| Formula | Symmetry | Functional | Result |
|---|---|---|---|
| Sc2ZnIn | Fm-3m, no. 225 | r2SCAN | heat of formation -0.5 eV/atom |
| CoPt | P4/nmm, no. 129 | r2SCAN | ε2 at 3 eV excluding the intraband (Drude) term 13; ε2 at 5 eV excluding the intraband (Drude) term 5.6 |
| scheelite-type RbIO4 | - | r2SCAN | electric field gradient (EFG) Vzz at rubidium nuclei -0.35 ×10²¹ V/m²; rubidium electric field gradient (EFG) asymmetry parameter 0.00; magnitude of CQ(Rb) 1.12 MHz; highest NQR transition frequency for Rb 0.560 MHz; electric field gradient (EFG) Vzz at iodine nuclei 0.49 ×10²¹ V/m²; iodine electric field gradient (EFG) asymmetry parameter 0.00 |
| GaAl4P5 | Imm2 | r2SCAN | bulk modulus divided by modulus of rigidity 1.71; longitudinal speed of sound 7.71 km s⁻¹; transverse wave speed cT 4.42 km s⁻¹; average sound speed v_avg 4.91 km s⁻¹; ΘD 535 K; minimum lattice thermal conductivity 1.2 W m⁻¹ K⁻¹ |
| Fr2NaMoI6 | Fm-3m, no. 225 | HSE06 | maximum magnitude of the atomic-sphere moment μ(Mo) 2.42 μB |
| K3CeBi2S6 | C2/m, no. 12 | r2SCAN+rVV10 shifted to the HSE06 gap | refractive index along c* at a wavelength of 589 nm 2.24; real part of the refractive index for E ∥ b at 589 nm 2.42; index of refraction along a at a wavelength of 589 nm 2.42 |
| Lu2CoGa8 | P4/mmm | r2SCAN | optical reflectivity R at 450 nm 62 %; optical reflectivity R at 550 nm 63 %; optical reflectivity R at 633 nm 63 %; optical reflectivity R at 650 nm 63 % |
| La6Sb2As3Se | C2/m, no. 12 | r2SCAN+rVV10 | Fermi-level DOS including spin-orbit effects 0.22 per eV per atom |
| Mg14NiAlO16 | Pmmm, no. 47 | r2SCAN+U | K0 168 GPa |
| C14H11O4Rb | C2/c, no. 15 | r2SCAN+rVV10 | in-plane electron effective mass 2.8 m0; electron DOS effective mass 2.7 m0; 300 K effective density of conduction-band states NC 1.1e+20 cm^-3; energy separation between the two lowest conduction bands 0.02 eV; hole effective mass 2.6 m0; intralayer hole effective mass 1.8 m0 |
| Ga3Cl7 | Pna21 | r2SCAN+rVV10 | elastic tensor component C11 19.1 GPa; elastic tensor component C12 6.3 GPa; elastic tensor component C13 8.2 GPa; elastic tensor component C22 21.4 GPa; elastic tensor component C23 11.9 GPa; elastic tensor component C33 14.1 GPa |
| KB3SeO7 | P21/c, no. 14 | r2SCAN | 3p orbital population per K atom (occupied states) 6.0; DOS-weighted average of E − E_VBM over occupied K 3p states -10.71 eV; 2p orbital population per B atom (occupied states) 1.1; DOS-weighted average of E − E_VBM over occupied B 2p states -5.45 eV; 4p orbital population per Se atom (occupied states) 2.2; DOS-weighted average of E − E_VBM over occupied Se 4p states -4.55 eV |
| C16H14N4 | P-1, no. 2 | r2SCAN+rVV10 | electron DOS effective mass 9.6 m0; 300 K effective density of conduction-band states NC 7.4e+20 cm^-3; energy separation between the two lowest conduction bands 0.01 eV; hole effective mass 7.4 m0; mdh* 12 m0; 300 K effective density of valence-band states NV 1.1e+21 cm^-3 |
| CaMg2Au4Ga | R-3m, no. 166 | r2SCAN | optical reflectivity R at 450 nm 75 %; optical reflectivity R at 550 nm 68 %; optical reflectivity R at 633 nm 66 %; optical reflectivity R at 650 nm 67 % |
| SrMg2Au4Zn | R-3m, no. 166 | r2SCAN | cell volume per atom 21 Å³ per atom |
| C6H10Cl2CuN14 | P21/c, no. 14 | HSE06 | maximum magnitude of the atomic-sphere moment μ(Cu) 0.70 μB |